DFT results

1. La₃GaBr₃ in Pm3̄m: DFT-PBEsol E_form -1.5 eV atom⁻¹
2. TaW(010) surface in Cmmm, 9.1 Å thin film: DFT-PBE (remark: doubtful: it includes the strain energy of another functional's geometry) surface energy 2.7 J m⁻²
3. Al₄C₂Si(112̄0) surface in R3̄m, 3.6 Å thin film: vdW-DF-cx valence band maximum below the vacuum level 4.3 eV
4. Sn₆Al₂Si₁₃Ge₂₁ in P1, dopants on mutually distant sites: DFT (LDA) (remark: doubtful: it includes the strain energy of another functional's geometry) pair interaction energy E_int (negative values indicate attraction) 0.243 eV
5. zincblende Sn₀.₅Ge₀.₅: DFT-PBE volume per atom 30 Å3/atom
6. In2GaAlSb4 in R3m, neutral In-on-Sb antisite (next to 1 Ga and 3 In), 32-atom cell, from the pure elements: DFT-PBE (remark: doubtful) formation energy 1.1 eV
7. ordered Ga₀.₈Al₀.₂P in Imm2: PET-MAD-S 1.6 (machine-learned potential) compression modulus 79 GPa
8. NaPt₃B in P6/mmm, neutral interstitial B (Bᵢ), cell size N_atoms = 30: DFT-r2SCAN D(E) averaged from about 0.4 eV below to about 0.4 eV above E_F 0.241 states/eV per atom
9. rutile TiO2 in P42/mnm: DFT-PBEsol lattice constant a 4.594 Å, unit-cell edge length c 2.943 Å, density 4.270 g/cm^3, mean nearest-neighbour distance 1.944 Å, min. internuclear distance 1.944 Å [measured: a = 4.59 Å (tP6), density = 4.28 g/cm³ (rutile)]
10. ordered W₀.₅Mo₀.₅(010) surface in Cmmm, 4.5 Å thin film: DFT-PBE work function φ 4.5 eV
11. Ni3Sn in Pmmn, (100) surface, 8.4 Å film: DFT-PBEsol mean nearest-neighbour distance 2.517 Å, vertical distance between the film's topmost and bottommost nuclei 6.629 Å, min. internuclear distance 2.487 Å
12. ordered Mg₀.₅Zn₀.₅Se(112̄0) surface in R3m, 6.1 Å thin film: PBEsol+D3 valence band maximum below the vacuum level 5.7 eV
13. MgMnO₃ in R3̄, neutral Li interstitial defect (Liᵢ), 40-atom supercell, elemental reference states: DFT-r2SCAN (remark: doubtful: it includes the strain energy of another functional's geometry) formation energy -1.2 eV
14. NaLaHf₂O₆ in Imm2: DFT-PBEsol max. Γ phonon freq. (computed cell) 800.6 cm⁻¹
15. zinc-blende CdSe in F-43m, neutral Se vacancy, 32-atom cell, Cd-rich: MACE-MPA-0+D3(BJ) (machine-learned potential) formation energy 1.5 eV
16. Sn₂SSeTe₂ in P3m1, neutral vacant Te site (Vac_Te) (site 2 of 2), cell size N_atoms = 24: SCAN D(E) averaged from about 0.4 eV below to about 0.4 eV above E_F 0.354 states/eV per atom